Computed values

Q: What does HSE06 give for bodieite (Bi2(SO4)(TeO3)2)?
A: The theoretical band-gap energy is 4.94 eV.

Task: estimate the HSE06 result for monoclinic Ag2 Ba1 F6 Zn1 (P2_1/c).
Answer: theoretical band-gap energy 3.90 eV

Task: estimate the HSE06 result for rhombohedral Ga3 O7 V1 (R3m).
Answer: theoretical band-gap energy 5.00 eV

Task: estimate the HSE06 result for rhombohedral Bi1 Ge3 Li1 Te5 (R3m).
Answer: theoretical band-gap energy 1.13 eV

Task: estimate the r²SCAN result for Rh3Zn8 (C2/m).
Answer: theoretical band-gap energy 0.00 eV

Q: What does r²SCAN give for tetragonal As1 La5 Ni2 (I4/mcm)?
A: The theoretical band-gap energy is 0.00 eV.

Task: estimate the r²SCAN result for cubic Al1 Fe6 Sc12 (Im-3).
Answer: theoretical band-gap energy 0.00 eV

Task: estimate the HSE06 result for rhombohedral Ba1 Se1 Sr1 Te1 (R3m).
Answer: theoretical band-gap energy 2.42 eV

Task: estimate the r²SCAN result for tetragonal Cr1 Pd6 Sn1 (P4/mmm).
Answer: theoretical band-gap energy 0.00 eV

Q: What does HSE06 give for CaSn2O3 (Pnma)?
A: The theoretical band-gap energy is 2.11 eV.

Task: estimate the r²SCAN result for LaMnGa3 (Pm-3m).
Answer: theoretical band-gap energy 0.00 eV

Task: estimate the HSE06 result for triclinic F6 Na1 W1 (P-1).
Answer: theoretical band-gap energy 2.19 eV

Task: estimate the r²SCAN result for orthorhombic Ca1 Ni5 Si3 (Cmcm).
Answer: theoretical band-gap energy 0.00 eV

Q: What does HSE06 give for tetragonal Ag1 Cs5 I4 (I4/mmm)?
A: The theoretical band-gap energy is 2.10 eV.

Task: estimate the HSE06 result for NiRhTeO6 (P42nm).
Answer: theoretical band-gap energy 1.50 eV

Q: What does HSE06 give for monoclinic NH4La(C2O4)(SO4)·H2O (P2_1/c)?
A: The theoretical band-gap energy is 5.24 eV.

Task: estimate the HSE06 result for NaSbBr2Cl4 (P42/m).
Answer: theoretical band-gap energy 2.79 eV

Q: What does r²SCAN give for orthorhombic Cu10 Sr1 Y1 (Pmmm)?
A: The theoretical band-gap energy is 0.00 eV.

Q: What does r²SCAN give for monoclinic F5 Ru1 Tl1 (C2/c)?
A: The theoretical band-gap energy is 0.66 eV.

Q: What does HSE06 give for monoclinic Ni2 O6 Po1 Rb2 (C2/m)?
A: The theoretical band-gap energy is 2.56 eV.

Q: What does r²SCAN give for orthorhombic F6 Pb1 Rb1 Sc1 (Imma)?
A: The theoretical band-gap energy is 4.59 eV.

Task: estimate the HSE06 result for C6H7BrO4 (P21).
Answer: theoretical band-gap energy 5.38 eV

Q: What does HSE06 give for beta-Al2TiO5?
A: The theoretical band-gap energy is 4.75 eV.

Q: What does r²SCAN give for tetragonal Cd2 F7 Rb2 Tl1 (I4/mmm)?
A: The theoretical band-gap energy is 4.59 eV.

Task: estimate the HSE06 result for hexagonal ordered Rb0.5K0.5S (P-62m).
Answer: theoretical band-gap energy 2.65 eV

Q: What does HSE06 give for Ta2FeNiSn2 (I-42d)?
A: The theoretical band-gap energy is 0.79 eV.

Q: What does HSE06 give for triclinic C8H34Co4N4O18P6 (P-1)?
A: The theoretical band-gap energy is 5.21 eV.

Q: What does HSE06 give for orthorhombic Cl7 Cs2 Pu2 (Cmmm)?
A: The theoretical band-gap energy is 0.00 eV.

Q: What does HSE06 give for cubic Li1 Na1 Sb1 Tl1 (F-43m)?
A: The theoretical band-gap energy is 0.71 eV.

Task: estimate the HSE06 result for SnPTe3 (Pc).
Answer: theoretical band-gap energy 1.11 eV

Task: estimate the HSE06 result for Ca2CuO2I2 (I4/mmm).
Answer: theoretical band-gap energy 2.50 eV

Q: What does HSE06 give for triclinic Ge2 Hf1 Na2 O7 (P-1)?
A: The theoretical band-gap energy is 5.59 eV.